We ran r2SCAN meta-GGA on C on Si's site next to Ti on Si's site in 4H-SiC (P63mc) (4H polytype, charge -1, C1 symmetry, local vibrational mode: the highest of 5, mostly of atoms other than the defect's C, in a phonon gap) and found that its squared amplitude of the mode's normalized mass-weighted eigenvector on one C atom 1.66 Å from the defect's C is 0.17, its squared amplitude of the mode's normalized mass-weighted eigenvector on one C atom 1.69 Å from the defect's C is 0.16, its squared amplitude of the mode's normalized mass-weighted eigenvector on one C atom 1.70 Å from the defect's C is 0.10, its mode KE fraction on one nearby C is 0.07 and its squared amplitude of the mode's normalized mass-weighted eigenvector on one C atom 1.60 Å from the defect's C is 0.06. When gaseous MnMe(CO)4 (name: tetracarbonyl(methyl)manganese) is calculated with G0W0@ωB97X-D3(BJ)//ωB97X-D3(BJ) (remark: not checked against measurements), the negative of the energy of occupied level 7 relative to vacuum, counted from the highest, degenerate levels grouped is 14.7 eV, the negative of the energy of occupied level 8 relative to vacuum, counted from the highest, degenerate levels grouped is 14.8 eV, the negative of the energy of occupied level 9 relative to vacuum, counted from the highest, degenerate levels grouped is 14.8 eV, the negative of the energy of occupied level 10 relative to vacuum, counted from the highest, degenerate levels grouped is 15.7 eV, the negative of the energy of occupied level 11 relative to vacuum, counted from the highest, degenerate levels grouped is 16.1 eV and the negative of the energy of occupied level 12 relative to vacuum, counted from the highest, degenerate levels grouped is 16.4 eV. We ran transition-state theory on r2SCAN+rVV10 on the etch step (*Ge)GeHCl2 → *GeH + GeCl2(g) (GeCl2 leaving) on H-Ge(111) surface with each top Ge atom singly terminated (simulation cell of 1.25 nm²) (remark: this method missed its lab check on barriers) and found that its base-10 logarithm of the rate constant k (s⁻¹) for crossing the activation barrier at 25 °C is -14.1, its base-10 logarithm of the rate constant k (s⁻¹) for crossing the activation barrier at 250 °C is -2.5 and its base-10 logarithm of the rate constant k (s⁻¹) for crossing the activation barrier at 600 °C is 3.6. When an adlayer of CN on Al-terminated Ni2Al3(10-11) (1.21 nm² cell) is calculated with optB88-vdW//rev-vdW-DF2 (remark: not checked against measurements; the surface itself rearranges; may be far too high, as forms that rebuild the surface were set aside), the average formation energy ΔE_form per adsorbed species at 10.8 adsorbates/nm², with gaseous CH4, NH3 and H2 as references is 2.39 eV. We ran LAK on r2SCAN geometries on an O atom (neighbours Ga at 1.86 Å (which has 4 O), Ga at 1.88 Å (4 O), In at 2.10 Å (6 O); 2.23 Å from the defect) at an O vacancy (charge 0; the missing O was bonded to 3 In and 1 Ga; nearest metals In at 1.7 Å, Ga at 2.1 Å, In at 2.3 Å, In at 2.4 Å and Ga at 3.0 Å) in amorphous In-Ga mixed oxide with a molar In-to-Ga ratio of 1:2 (remark: such values missed their lab check; a learned potential made the glass) and found that its C_Q(¹⁷O) is 4.17 MHz and its η_Q is 0.16. When an O atom (bonded to 2 Hf at 2.02 to 2.15 Å and 1 Zr at 2.03 Å; 3.1 Å from the defect's centre; 4.2 Å into the orthorhombic Hf0.5Zr0.5O2 from the electrode's outer plane that the polarization points away from) at Si on Zr's site (3.2 Å into the orthorhombic Hf0.5Zr0.5O2 from the electrode's outer plane that the polarization points away from) in a stack of orthorhombic Hf0.5Zr0.5O2 thin film between (111)-oriented TiN electrodes, with 5.6 additional oxygen atoms per square nanometer is calculated with PBEsol ΔSCF on r2SCAN geometries (remark: atoms' shifts narrowly missed their lab check; one small model of the interface; the oxide has a head-to-head domain wall; the shift's zero is unsure by a few tenths of an eV), the oxygen 1s binding-energy shift relative to the mean line of defect-free orthorhombic Hf0.5Zr0.5O2 atoms 3 to 5.5 Å from the metal is -0.60 eV, the initial-state part of the O 1s shift (relative to the mean line 3 to 5.5 Å from the metal in the orthorhombic Hf0.5Zr0.5O2 without the defect) is -0.72 eV and the final-state (screening) part of the O 1s shift (relative to the mean line 3 to 5.5 Å from the metal in the orthorhombic Hf0.5Zr0.5O2 without the defect) is 0.12 eV. When the band of the rock of CH2 bonded to C and N (mixed with the rock of CH3 bonded to C; the higher in wavenumber of 2 such; one mode per cell) at the reacting site before the step O-SiH2(NEt2)* + H2O → O-SiH2(OH)* + HNEt2 (earlier: SiH2(NEt2)2 binds at O-H and loses NEt2 as HNEt2) on a-InGaZnO4 with 6.9 surface OH sites per nm² (in-plane cell area of 1.2 nm²) is calculated with r2SCAN+rVV10 (remark: one small patch, and a learned potential made the glass), the contribution of the assigned motion to the band is 37 %. When Ge incorporated on the Ga sublattice next to an O interstitial (Ge_Ga–O_i) in beta-gallium sesquioxide (charge 0, spin 1/2, on the Ga site with 4 O at a mean 1.84 Å, about C1 symmetry, nucleus: Ga with 6 O at 1.94 to 2.10 Å, 2.9 Å from the atom with the most spin) is calculated with HSE06 hybrid DFT (remark: this charge is never the stable one), the e²qQ/h for ⁶⁹Ga is 12.2 MHz, the quadrupolar asymmetry parameter η_Q is 0.86, the spin density integrated over the atom's Voronoi cell is -0.004 electrons, the spin-up minus spin-down s occupation in the atom's PAW sphere is -0.002 electrons, the local p-channel spin population (PAW-sphere projection) is -0.003 electrons and the d-orbital spin population in the atom's PAW sphere is -0.001 electrons. When Sn incorporated on the Al sublattice (SnAl) in rhombohedral lanthanum aluminium oxide (most favourable atomic arrangement for each defect charge) is calculated with r2SCAN meta-GGA (remark: rough, as the host's stress is far from linear; not checked against measurements), the P_min (q = -1, E_F at VBM), lowest principal value of the elastic dipole tensor P_ij (P > 0 for expansion) is 14.0 eV, the middle of the three eigenvalues of the elastic dipole P, charge state q = -1, Fermi level pinned at the VBM, P > 0 for expansion is 25.8 eV and the elastic dipole tensor, max. principal value (q = -1, E_F at VBM, > 0 for expansion) is 47.0 eV. When the Cl-loss step SiCl3N(C(CH3)(NCH3))(CH3)* → SiCl2N(C(CH3)(NCH3))(CH3)* + Cl* on the mixed Ni/Si-terminated NiSi(010) slab (axes b < a < c) is calculated with RPBE//rev-vdW-DF2 (remark: a lower, chelated state may have been missed; may include a sideways shift of the top layer, which this method favours; the saddle is mainly another motion than the bond's breaking), the activation energy (E_a) relative to the adsorbed reactant state is 0.94 eV. When Mg on Hf's site in HfO2 (Pca21) (net spin 1 μB at charge -1 and 0 μB at charge -2) is calculated with HSE06 hybrid DFT (remark: one charge is never the lowest (negative U); such values missed their lab check), the effective phonon energy ħΩ in charge state -1, along the -1/-2 configuration coordinate is 29 meV, the structural relaxation energy of the q = -2 state from the atomic positions of the q = -1 state is 1.42 eV, the Huang–Rhys factor S for relaxation in charge state -2 from the geometry of charge state -1 is 37, the effective phonon energy ħΩ in charge state -2, along the -1/-2 configuration coordinate is 34 meV and the photoluminescence linewidth at 0 K for recombination of a conduction-band electron with the defect in charge state -1 is 0.57 eV. When the surface dissociation step CHNHC* + * → CHNC* + H* on Co/Si-terminated CoSi2(110) is calculated with harmonic transition-state theory on rev-vdW-DF2 (remark: this method missed its lab check on barriers), the log10 k_f(200 °C) in s⁻¹ is 8.1, the log10 k_f(300 °C) in s⁻¹ is 9.0, the log10 k_f(400 °C) in s⁻¹ is 9.7 and the log10 k_b (s⁻¹ per site, unit coverages) at 300 °C is 9.7. We ran r2SCAN meta-GGA on an O atom (bonded to 3 In; 3.51 Å from the defect) at an O vacancy with one H 2.4 Å away (charge -1; as H on metal; the missing O was bonded to 2 In, 1 Ga and 1 Zn; the metals nearest to the vacant site are In at 1.5 Å, In at 1.8 Å, Zn at 2.6 Å, Ga at 2.9 Å and Zn at 3.7 Å) in amorphous multicomponent oxide with In, Ga and Zn cations in a mole ratio of 5:1:3 (remark: not checked against measurements; a learned potential made the glass; it may ionize in a larger cell; metals trap two of the electrons, and in HSE06 such forms are almost never as stable as charge +1; without the cell's charged background, about 0.2 eV higher per unit of positive charge; with the core hole its sign may differ) and found that its initial-state O 1s core-level shift (CLS) from the mean O binding energy in the defect-free film is -0.80 eV and its initial-state O 1s core-level shift (CLS) from the same atom's binding energy in the pristine structure is -0.19 eV. When interstitial Ar in IrSi (Pnma) (most stable site, Ar next to 4 Ir and 5 Si, host Si/Ir displaced off the lattice sites, Ar taken from Ar gas) is calculated with PBEsol on rescaled r2SCAN geometries (remark: not checked against measurements; the small cell strains the interstitial, raising its energy), the solution energy without ZPE correction is 8.02 eV and the heat of solution with the ZPE correction calculated in r2SCAN is 8.07 eV. We ran r2SCAN+rVV10 on the reaction Sn(SCH3)3* + F* → Sn vacancy + SnF(SCH3)3(g) at a top Sn atom (originally bonded to 5 O and 1 F) on fluorinated (110) surface of rutile SnO2 bearing 9.3 F atoms per nm² (surface area of 1.29 nm² per cell) (remark: not checked against measurements; a state may be metastable; sensitive to the slab's thickness) and found that its etch product desorption energy is 3.75 eV. When Ti(CH3)Cl3 + HN(CH3)2 → Ti(N(CH3)2)(CH3)Cl2 + HCl (protonolysis, gas phase) is calculated with transition-state theory with Eckart tunneling on PW6B95-D3(BJ)//ωB97X-D3(BJ) (remark: the same calculation in ωB97M-V missed its lab check on rates), the log₁₀ of the rate coefficient in cm³ molecule⁻¹ s⁻¹ at 100 °C in the high-pressure limit is -21.9, the log₁₀ of the rate coefficient in cm³ molecule⁻¹ s⁻¹ at 200 °C in the high-pressure limit is -20.3, the log₁₀ of the rate coefficient in cm³ molecule⁻¹ s⁻¹ at 300 °C in the high-pressure limit is -19.2 and the log₁₀ of the rate coefficient in cm³ molecule⁻¹ s⁻¹ at 400 °C in the high-pressure limit is -18.4. We ran HSE06 hybrid DFT on interstitial hydrogen near the 4H-SiC(0001)/Al2O3 interface (0.2 Å into the amorphous Al2O3 from interface 2, the C face, (000-1), of 4H-SiC against Al2O3, bonded to 1 C at charge +1, bonded to 1 C at charge -1, Fermi level at the VBM of 4H-SiC, against H2 molecules) (remark: one site in one model; includes a wider rearrangement of the stack; not converged with the cell's size; not checked against measurements) and found that its E_f (q = +1) is -1.70 eV and its E_f (q = -1) is -0.55 eV. We ran rev-vdW-DF2 on solid C3H6NSb (SMILES [CH3][Sb]([CH3])[C]#N) (molecular solid, space group: C2/c, formula units per primitive cell: 4) (remark: this method missed its lab check on differences between like compounds; this functional's sublimation energies depend on the pseudopotentials) and found that its static sublimation energy without vibrational contributions is 88.5 kJ mol⁻¹, its subl. enthalpy (298 K) is 84.0 kJ mol⁻¹, its crystal dissociation energy into unrelaxed monomers is 97.5 kJ mol⁻¹ and its negative of the intramolecular strain energy in the crystal is -9.0 kJ mol⁻¹. When Pd incorporated on the Hf sublattice (PdHf) in ordered Hf0.5Zr0.5O2 (Cmmm) is calculated with DD-RSH-CAM (remark: a charge may not be stable), the zero-phonon energy for electron capture at a centre of charge -1 is 3.82 eV, the relaxation energy for electron capture in charge state -1 is 1.50 eV, the average phonon energy for electron capture in charge state -1 is 76 meV, the lower bound to the Huang-Rhys S factor for electron capture at a centre in charge state -1 is 19.6, the classical ΔE_b for nonradiative electron capture at charge -1 is 0.90 eV and the emission maximum assuming radiative electron capture by a center of charge -1 is 2.32 eV. When Al incorporated on the Mg sublattice next to a Mg monovacancy (AlMg–VMg) in rock-salt magnesium monoxide (charge +1, spin 1, about C2v symmetry, nucleus: O with 5 Mg at 2.02 to 2.06 Å, 3.05 Å from the atom with the most spin, mean of 2 alike) is calculated with DD-PBE0 on HSE06 geometries, the isotropic part of the ¹⁷O hyperfine tensor is -3.25 MHz, the anisotropic part b of the ¹⁷O hyperfine interaction (A∥ = a_iso + 2b) is -1.96 MHz, the ¹⁷O quadrupole coupling constant is -0.66 MHz and the spin density integrated over the atom's Voronoi cell is 0.040 electrons. When the aqueous-phase hydrolysis of the Si-Ge linkage by H3O⁺ in the SiH(GeH3)2-GeH3 cluster representing SiGe (adduct-free direct pathway, 1 M etchant, 3 added explicit waters) is calculated with ωB97M-V/C-PCM//B3LYP-D4 (remark: this method missed its lab check; probably too high, as the hydronium must stay beside the bond; ωB97M-V's barriers for Ge and SiGe are far above those from measured etch rates), the Gibbs free energy barrier at 25 °C (largest rise from the reactants or any preceding minimum) is 193.2 kJ mol⁻¹ and the lg(k/s⁻¹) per bond from Eyring theory at 25 °C and c(etchant) = 1 mol/L is -21.0. When Al on W's site in amorphous W2N (mean over sites) is calculated with RPBE on r2SCAN geometries (remark: not checked against measurements; a learned potential made the glass; some hops end in hardly any well; sites were chosen for an easy hop of the host's atom), the ΔE_a vs W self-diffusion, vacancy hop (barrier difference − binding) is -0.84 eV. We ran B3LYP-D4/C-PCM on the first transition state in the aqueous cleavage of the Si-C bond of SiF3-CH3 (a cluster model of a low-k organosilicate) by water (6 further explicit waters, in pure water, associative path; at this point: Si-O forms) and found that its Si(central)–C(leaving) bond length is 1.823 Å, its absolute value of the imaginary frequency is 64 cm⁻¹, its Si···O distance for the bond being formed is 2.910 Å and its bond angle between the attacking and departing groups is 79 degrees. We ran transition-state theory on ωB97M-V//r2SCAN+rVV10 on the etch step (*N)2(*NH)SiF + HF(g) + iPrOH(g) → (*N)2SiF2···*NH2 + CH3(CH(CH3)(OH))(g) (HF adding across the Si-N back bond (to *NH), with iPrOH as the proton's relay) on β-Si3N4(0001) with 6.0 NH2 and 6.0 NH per nm² (1.50 nm² cell) (remark: r2SCAN+rVV10 missed its lab check on barriers; the products lie above the transition state) and found that its log10 k_ads→TS (s⁻¹) at 25 °C, adsorbed state as reactant is -10.2, its log10 k_ads→TS (s⁻¹) at 250 °C, adsorbed state as reactant is -0.5 and its log10 k_ads→TS (s⁻¹) at 600 °C, adsorbed state as reactant is 4.7.